Simulation summary

When 1T-HfSe2 (P-3m1, no. 164) (-0.75% (0001) biaxial strain) is calculated with LDA, the energy relative to the unstrained structure is 1.241 meV atom⁻¹ and the average of the two in-plane principal stresses (tension taken as positive) is -1.178 GPa.
We ran PBEsol on cubic MgGdIr4 (F-43m, no. 216) and found that its cell volume per atom is 17 Å³ per atom.
When tetragonal ordered Sc0.75In0.25N (P4/mmm, no. 123) (uniaxial strain ∥ [100]: -2%) is calculated with PET-MAD-S 1.6 (machine-learned potential), the energy relative to the unstrained structure is 5.444 meV atom⁻¹ and the σ (uniaxial, tension positive) is -7.610 GPa.
We ran RPBE on cubic perovskite SrMnO3 (remark: not the ground state) and found that its magnetic moment is 0.6 μB/atom.